DFT results

When substitutional Ir in Si-I (neutral, 1 unpaired electron) is calculated with r2SCAN + T-matrix and Boltzmann transport (remark: this method missed its lab check; leaves out scattering by the defect's spin or reorientation; rough, as its electronic state depends on the k-points), the n_defect for a 10% reduction in κL at 300 K is 8.6e+17 cm^-3 and the n_defect for a 50% reduction in κL at 300 K is 2.5e+19 cm^-3.

We ran r2SCAN meta-GGA on LaPdSb2 (P4/nmm) (r2SCAN structure) (remark: without dispersion, so weakly bound layers or chains may lie too far apart) and found that its Sharvin conductance per unit area through the (001) plane is 0.202 ×10¹⁵ S/m², its Sharvin conductance per unit area through the (100) plane is 0.508 ×10¹⁵ S/m², its Sharvin conductance per unit area through the (110) plane is 0.491 ×10¹⁵ S/m², its Sharvin conductance per unit area through the (101) plane is 0.472 ×10¹⁵ S/m² and its Sharvin conductance per unit area through the (111) plane is 0.471 ×10¹⁵ S/m².

We ran PBE0-D3(BJ)//ωB97X-D3(BJ) on the gas-phase dissociative electron attachment e⁻ + Se(OEt)2 → Se(OEt)⁻ + OEt (remark: not checked against measurements; a structure keeps a stray imaginary mode) and found that its thermochemical threshold at 0 K is 0.49 eV.

When a complex of O replacing S and H in an interstitial position in 2H-MoS2 (2H polytype, at the measured lattice, charge +1, atom: O with 1 H at 0.98 Å, 3 Mo at 2.17 Å and 1 S at 2.76 Å, part of the defect) is calculated with HSE06 ΔSCF on r2SCAN geometries (remark: such values missed their lab check), the O 1s XPS chemical shift vs. O on the S site (q = 0) is 2.93 eV.

We ran DFT (PBEsol) on C dopant in an interstitial position at the Σ5 [001](310) symmetric tilt grain boundary in RhAl of CsCl type (one solute atom per 0.84 nm²) (remark: not checked against measurements) and found that its ΔE_seg for the preferred segregation site, vs an interstitial site in bulk RhAl (<0 = bound) is -2.86 eV.

When an O atom (bonded to 3 Ga; 2.77 Å from the defect) at an O vacancy holding one H (charge +1; as H on metal; the missing O was bonded to 1 In and 2 Ga; nearest metals Ga at 1.7 Å, In at 2.0 Å, Ga at 2.8 Å, Ga at 2.9 Å and Ga at 3.3 Å) in amorphous phase of In-Ga-Zn-O with 2:3:1 cation stoichiometry is calculated with HSE06 on r2SCAN geometries (remark: such values missed their lab check; a learned potential made the glass), the ¹⁷O quadrupole coupling C_Q (eQV_zz/h) is 5.41 MHz.

We ran r2SCAN+rVV10 on the reaction Si-H + H2O → Si-OH + H2 of one molecule with one Si-H bond in a-Si:H with 10 at.% H (H12Si108 model) (at one 1.5 Å bond picked for a low transition state, with the attacked Si bonded to H at 1.50, Si at 2.32, Si at 2.37 and Si at 2.38 Å, and the leaving H to 1 Si, before the molecule comes) (remark: a learned potential made the glass) and found that its Bader charge on the attacked Si atom is 0.62 e and its leaving H Bader charge is -0.62 e.

We ran LAK on r2SCAN geometries on a Ga atom (bonded to 4 O; 2.98 Å from the defect) at interstitial H (charge -1; as a hydroxyl; nearest metals Zn at 2.5 Å, Ga at 2.6 Å, Ga at 2.6 Å, Zn at 2.7 Å and In at 3.0 Å) in amorphous InGaZnO4 (remark: such values missed their lab check; a learned potential made the glass; it may ionize in a larger cell; metals trap two of the electrons, and in HSE06 such forms are almost never as stable as charge +1; includes a lasting rearrangement of the glass) and found that its ⁷¹Ga NMR quadrupolar coupling parameter C_Q is 18.8 MHz.

When the reaction Ir(MeCp)(chd)* → Ir(chd)* + (MeCp)* on Ir(111) precovered with 1.2 (MeCp) per nm² (1.61 nm² cell, chd: 1,3-cyclohexadiene) is calculated with harmonic transition-state theory on rev-vdW-DF2 (remark: this method missed its lab check on clean surfaces' barriers; the path may rise further; any barrier to entering the layer is left out; only an estimate, as no saddle converged; may be too fast, as any rise to the separated fragments isn't counted), the log10(sr) at 300 °C, with sr the reactive sticking coefficient without blocking by the layer is -6.4.

When one Sn atom on free-standing monolayer graphene with a V2 defect singly H-terminated at all 4 rim sites (where it lands) is calculated with r2SCAN+rVV10, the Bader charge of Sn is 0.74 e, the Hirshfeld moment on Sn is 0.00 Bohr magnetons, the M_tot is 0 Bohr magnetons and the minimum Sn–C distance is 2.41 Å.

When Hf2Ni3Si4 (Cmce) (r2SCAN structure, axes a < c < b) is calculated with r2SCAN+SOC + Boltzmann transport with a constant mean free path (remark: the same calculation in r2SCAN missed its lab check; so anisotropic that a polycrystal's value can lie far from the mean), the apparent carrier concentration from the magnitude of the mean Hall coefficient at 295 K is 2.04 ×10²² cm⁻³ and the μH(295 K) per nm of mean free path is 1.50 cm2/V·s.

We ran r2SCAN on r2SCAN+rVV10 geometries on reacted HCHO (turned into CH3O2 (with OH from the slab, on Si)) on α-quartz SiO2(0001) with 9.7 geminal silanols per nm² (coverage 0.70 per nm²) (remark: other products may be lower) and found that its adsorbate-induced vacuum level shift relative to the adsorbate-free surface is -0.15 eV.

When single Zn atom on unsupported 1H-phase MoSe2 monolayer with a Mo vacancy and three of the Se atoms bonded to it also missing, cut from the upper face is calculated with HSE06+rVV10 on r2SCAN+rVV10 geometries (remark: not checked against measurements; leaving the opening costs more), the out-of-plane diffusion barrier across the sheet from the top side, from the landing site is 0.20 eV and the Eb(bottom→top) through the sheet, referenced to the landing site is 0.01 eV.

We ran optB86b-vdW on a bilayer of α-In2Se3 (fourfold side down) in AbBcA BcCaB stacking (sites lettered from the bottom, anions in capitals) (remark: not checked against measurements; rough, as the gap is nearly or fully closed; a layer's own planes slip at some shifts, so it may keep its form only by symmetry) and found that its potential step (top vacuum minus bottom vacuum) is -1932.5 mV, its interlayer shear mode of rigid layers is 13.9 1/cm and its interlayer breathing mode frequency in the rigid-layer approximation is 20.7 1/cm.

We ran r2SCAN+rVV10 on a free-standing (111) film of 5 cation layers cut from monoclinic (P21/c) HfO2 (with 4 × (O replaced by NH) on each face per 49 Å² cell) (remark: not checked against measurements; sensitive to the arrangement of H; the k-mesh can miss a band edge) and found that its VBM depth below the mean vacuum level of the two faces is 5.12 eV, its electron affinity referenced to the mean vacuum level of the two surfaces is 1.13 eV and its calculated bandgap energy (counting any surface states) is 3.99 eV.

When Al (Fm-3m) (in shear on (110) along [1-10], other stresses relaxed) is calculated with DFT (PBEsol) (remark: not checked against measurements; in r2SCAN an instability sets in before the peak), the shear strain (engineering) at peak stress is 21 %.